Computed values

Task: estimate the BEEF-vdW on rescaled rev-vdW-DF2 geometries result for outward migration of atomic nitrogen at the aluminum-terminated (100) surface of RuAl (adsorbed nitrogen at 9.8 atoms per nm² (7 per cell), only the most loosely bound atom below the surface, moving from its most favorable site between 2.15 and 4.3 Å deep to the most favorable one at most 2.15 Å deep) (remark: not checked against measurements; the saddle leads to a state with another adatom moved; not the effective barrier, as the route passes a lower minimum that would trap the atom).
Answer: energy of the saddle point relative to the starting site, without zero-point energy 1.65 eV

Q: What does PBEsol with spin-orbit coupling give for an α-In2Se3-type monolayer of Al2SeTe2 (Se-Al-Te-Al-Te from the bottom) (the polar form is the one with its fourfold metal below, in the reversed form with its fourfold metal above, on the polar form's lattice) (remark: not checked against measurements)?
A: The valence band maximum at the Γ point with respect to the top-surface vacuum level is -3.923 eV and the conduction band edge at a fraction 0.92 of the Γ→M path, referenced to the vacuum level above the slab is -3.295 eV.

Task: estimate the r2SCAN result for zb-AlN:Li,V with Li on 8.33% and V on 8.33% of cation sites (zero stress, one Al40Li4V4N48 special quasirandom structure (SQS)) (remark: not checked against measurements; an electronic state is unsure).
Answer: unit-cell edge length a 4.390 Å

Q: What does DD-RSH-CAM + a hydrogenic model with r²SCAN's band mass give for an interstitial Li atom in alpha-tin monoxide (space group P4/nmm) (remark: an unsure finite-size correction; a lower state may be missing; the host's gap may be too wide; this method missed its lab check)?
A: The ε(1+/0) − Ev is 0.55 eV.

Task: estimate the PBEsol result for a single Pd atom adsorbed at a close-packed step of Ag(100).
Answer: step attachment energy at the ascending step edge, relative to the terrace (negative if bound to the step) -0.393 eV

Q: What does rev-vdW-DF2 + harmonic transition-state theory give for near-surface diffusion of atomic N into the Mo(111) slab (5.8 nitrogen adatoms per square nanometer (3 per cell), all left on the surface but the most weakly bound, which moves from its best surface site to its best buried site no deeper than 2.15 Å) (remark: not checked against measurements)?
A: The decadic logarithm of the 200 °C rate coefficient in s⁻¹ is -14.5, the decadic logarithm of the 300 °C rate coefficient in s⁻¹ is -9.7 and the decadic logarithm of the 400 °C rate coefficient in s⁻¹ is -6.4.

Task: estimate the r²SCAN+rVV10 result for a surface Si atom (bonded to 3 Si, and to Cl of the adsorbate; 1.3 Å below the adsorbate-free surface's top heavy atom) beside reacted AlMe2Cl (split into CH3AlCl (on Si) and CH3 (on Si)) on clean Si(111) 2×2, adatom/rest-atom reconstructed (at a coverage of 0.65/nm²) (remark: the real surface's full reconstruction is left out; other products may be lower).
Answer: min. Si-Si bond distance 2.38 Å, d_max(Si–Si) 2.39 Å and bond length between surface Si and adsorbate Cl 2.24 Å

Task: estimate the DD-PBE0 on HSE06 geometries result for an Ag atom occupying a Mg lattice site in rock-salt magnesium oxide (charge 0, spin 1/2, about D4h symmetry, nucleus: Ag with 6 O at 2.14 to 2.26 Å, part of the defect and with the most spin) (remark: transition-metal guests' couplings missed their lab check; the orbital term is left out, and may be large).
Answer: isotropic ¹⁰⁷Ag hf constant 110 MHz and anisotropic ¹⁰⁷Ag hyperfine constant b (A∥ = a + 2b) -38.1 MHz

Q: What does r²SCAN+rVV10 give for a shorted capacitor of wurtzite Al0.67Sc0.33N (0001) between Ti-ended TiN(111) electrodes (8 cation planes thick, ordered alloy with zigzag chains of the rarer cation, rock-salt TiN strained to fit the film, single domain, with Ga in place of all the outermost cations at its top interface, polarized toward the top interface) (remark: the same calculation in HSE06 missed its lab check; the electrode is strained by up to 5.6%; an interface reacted)?
A: The Schottky barrier for electrons ΦBn (P away from the contact) is 0.50 eV, the n-type Schottky barrier with polarisation pointing towards the interface is 0.61 eV, the EF − EV at the interface that the polarisation points away from is 2.72 eV and the hole barrier height for polarization directed toward the interface is 2.61 eV.

Q: What does optB88-vdW//rev-vdW-DF2 give for Al(dmap)Cl2 adsorbed on Al/Cu-terminated θ-CuAl2(101) (dmap: 1-dimethylamino-2-propoxide) (remark: the same calculation in rev-vdW-DF2 missed its lab check)?
A: The adsorbate binding energy (negative = attractive) is -1.77 eV and the formation energy relative to Al(s), CH4(g), H2O(g), NH3(g), HCl(g) and H2(g) is -1.65 eV.

Task: estimate the r2SCAN result for Zn on Ga's site next to interstitial Li in β-Ga2O3 (space group C2/m) (in its lowest form at each charge) (remark: not checked against measurements).
Answer: relaxation volume in charge state 0 8.9 Å3, slope of the defect formation energy versus biaxial strain in the (001) plane (tensile positive) for charge state 0 -197 meV/% and strain derivative of the defect formation energy under uniaxial tension along [100], charge state 0 -114 meV/%

Q: What does ωB97M-V/SMD//B3LYP-D4 give for Al–N bond cleavage by aqueous HF in [Al(OH)3–NH2]⁻ (a cluster model of AlN in alkaline solution) (explicit solvation by 3 further H2O, 1 mol dm⁻³ etchant, mechanism in which the metal first coordinates the new ligand) (remark: this method missed its lab check; includes the metal's uptake of water; the metal may hold too few waters)?
A: The ΔG of the reactant complex vs. separated reactants (25 °C) is -72.6 kJ mol⁻¹.

Task: estimate the PBEsol result for Ce-alloyed polar Pca2₁ ZrO2 with Ce on 12.5% of cation sites (Zr28Ce4O64 SQS supercell, one configuration, matched to the polar phase's (001) plane at 0% biaxial strain, own lowest-energy orientation) (remark: not checked against measurements).
Answer: minimum pseudocubic lattice parameter 5.102 Å, second-longest pseudocubic lattice parameter 5.129 Å and maximum pseudocubic lattice parameter 5.290 Å

Task: estimate the r²SCAN+rVV10 result for the band of the antisymmetric C-H stretch of CH3 bonded to C (6 modes per cell) at the reacting site after the step O-H* + Hf(OEt)4 → O-Hf(OEt)3* + EtOH on α-cristobalite SiO2(101) with 4.9 single silanols per nm² (1.6 nm² cell) (remark: such values missed their lab check in r2SCAN+rVV10; the product may have lower forms).
Answer: intensity-weighted average harmonic wavenumber 3099 cm-1, anharmonic vibrational frequency in the Morse approximation 2970 cm-1 and harmonic frequency of the deuterated isotopologue (D replacing H) 2296 cm-1

Q: What does r²SCAN+rVV10//rev-vdW-DF2 give for adsorbed AlCl4 on Al-terminated Ni2Al3(10-11) (remark: the same calculation in rev-vdW-DF2 missed its lab check; some starts fell apart, so it may be short-lived)?
A: The reaction energy of formation from solid aluminum, gaseous HCl and gaseous H2 is -7.19 eV.

Task: estimate the r²SCAN+rVV10 result for the reaction CdCl* + F* + SiCl4(g) → CdCl2* + SiFCl3(g) at a top Cd atom (originally bonded to 7 F) on (111) CdF2 (lateral cell area of 1.50 nm²) (remark: not checked against measurements).
Answer: reaction energy ΔE for taking up the ligand -1.26 eV